Computed values

## monoclinic NiZr2S4 in Cm, No. 8
DFT-r2SCAN results
rms displacement along one axis at 298 K (Ni): 0.085 Å
rms displacement along one axis at 298 K (Zr): 0.077 Å
rms displacement along one axis at 298 K (S): 0.078 Å

## Ag3VSe3S in R3m
r2SCAN and r2SCAN+rVV10 results
refractive indices for light polarised (across c): 2.450
refractive indices for light polarised (along c): 2.503

## monoclinic Ba(SCN)2 (barium thiocyanate) in C2/c, No. 15
DFT-r2SCAN results
nearest neighbours (C–N): 1.18 Å
nearest neighbours (C–S): 1.63 Å
nearest neighbours (Ba–N): 2.83 Å

## TbScGe in I4/mmm
DFT-r2SCAN results
highest mode slope: 3.0 cm-1/GPa
highest mode Gruneisen parameter: 0.89
least Gruneisen parameter of modes from 50 cm-1: 0.89
bulk modulus: 76 GPa